Computed values

With RPBE//r2SCAN+rVV10, we obtain for the reaction N-SiH2Cl* + N → N-SiHCl* + NH (hydrogen abstraction by a radical; following N-H* + SiH2Cl2 → N-SiH2Cl* + HCl; the grafted Si is bonded to one NH of the surface) on β-Si$_3$N$_4$(0001) with respective NH$_2$ and NH surface densities of 6.0 and 6.0 nm⁻² (1.50 nm² cell) (remark: not checked against measurements) a ΔE‡ relative to the adsorbed reactants of 0.31 eV, an E$_{TS}$ relative to the separated reactants of 0.34 eV, an E$_a$,rev (from adsorbed products) of 0.28 eV and an overall energy barrier including desorption (largest rise from any state to a subsequent one) of 0.34 eV.

With rev-vdW-DF2//r2SCAN+rVV10, we obtain for the etch step (*O)3Si(OCH3) + HF(g) + NH3(g) → (*O)2SiF(OCH3) + *OH + NH3(g) (HF breaking the Si-O back bond, with NH3 as the proton's relay) on α-cristobalite SiO$_2$(101) with 4.9 OCH$_3$ per nm² (1.63 nm² cell) (remark: r2SCAN+rVV10 missed its lab check on barriers) a reaction barrier measured from the adsorbed initial state of 1.00 eV, a barrier height relative to the separated reactants of -0.07 eV and a back-reaction barrier from an intermediate of 0.13 eV.

With HSE06-D3(BJ)//r2SCAN+rVV10, we obtain for the etch step (*Ge)GeCl3 + HCl(g) → *GeH + GeCl4(g) (HCl breaking the last Ge-Ge back bond) on Ge(111):H (1 H per top Ge) (1.25 nm² cell) (remark: r2SCAN+rVV10 missed its lab check on barriers) a reaction barrier measured from the adsorbed initial state of 2.39 eV, a barrier height relative to the separated reactants of 2.12 eV, a reverse barrier height measured from the adsorbed product state of 1.78 eV and an overall energy barrier (largest increase from any state to a subsequent one, including desorption) of 2.39 eV.